ordered Sn0.1Ge0.2Si0.7 (#44), neutral Si-on-Ge antisite defect (Si_Ge) (next to 2 Si and 2 Sn), vs. pure elements, 50 atoms/cell / PET-OMAD-S (machine-learned potential) / formation energy 0.06 eV
B1 chromium nitride, Pd dopant on a Cr site (Pd_Cr), on 1 of 16 sublattice sites / optB86b-vdW (remark: not the ground state) / average DOS within approximately ±0.4 eV of the Fermi level 0.990 states/eV per atom / spin polarization P close to the Fermi level 47.39 % / largest atomic spin magnetic moment 2.087 Bohr magnetons
Sr2AgZn(110) surface (#123), 5.4 Å thick film / r2SCAN+SOC / theoretical energy gap 0.00 eV
Ni5GeS2 (I4/mmm), sheet, 2 layers / HISS / electron work function 5.79 eV
Hf2S (P63/mmc), Cu substituting for Hf, 1 in 16 / r2SCAN / average DOS within approximately ±0.4 eV of the Fermi level 0.339 states/eV per atom
Ca2AuGa(110) surface (#225), 7.6 Å thick film / PBEsol / electron work function 3.30 eV
ordered In0.5Ga0.5S(010) surface (#11), 7.3 Å thick film / PBEsol / ionization potential (IP) 5.16 eV
MgPd2Ga (#123), neutral H interstitial (H_i), vs. pure elements, 32 atoms/cell / BEEF-vdW (remark: doubtful: it includes the strain energy of another functional's geometry) / formation energy 1.06 eV
ZrCd (P4/nmm), (110) surface, 8.7 Å film / r2SCAN+rVV10 / electron work function 3.79 eV
HfTa3V8 (P3m1), Bi substituting for Ta (next to 4 Ta and 12 V), 16.7% Bi / HSE06 / average DOS within approximately ±0.4 eV of the Fermi level 0.802 states/eV per atom
Rb2CoF6 (#225) / r2SCAN / largest atomic spin magnetic moment 3.468 Bohr magnetons
L12 Au3Cu(311) surface, 6.0 Å thick film / HSE06 / theoretical energy gap 0.00 eV; vs measured: bulk Au3Cu (ordered L1_2, Pm-3m): band gap = 0 eV (metallic, no gap)